Q: What does PBEsol ΔSCF on r2SCAN+rVV10 geometries give for a surface Co atom (bonded to 7 Si, and to C of the adsorbate; 0.4 Å below the adsorbate-free surface's top heavy atom) beside reacted CF3COOH (split into OH (on Co and Si) and C2F3O (on Co and Si)) on adsorbate-free CoSi₂(111) cut to expose an intact Si-Co-Si sandwich layer (adsorption density 0.91 nm⁻²) (remark: its lab check passed, but had no case like this; other products may be lower)?
A: The Co 2p3/2 core-level shift with respect to the substrate line is 0.44 eV.

Task: estimate the RPBE ΔSCF on r2SCAN+rVV10 geometries result for a surface Co atom (bonded to 9 Co, and to C of the adsorbate; 0.1 Å above the adsorbate-free surface's top heavy atom; one of 2 alike) beside reacted RuCp2 (split into C10H9Ru (on Co) and H (on Co)) on bare Co(0001) (coverage 1.19 per nm²) (remark: its lab check passed, but had no case like this; other products may be lower; about the mean of a spin-split line).
Answer: Co 2p3/2 core-level shift with respect to the substrate line -0.21 eV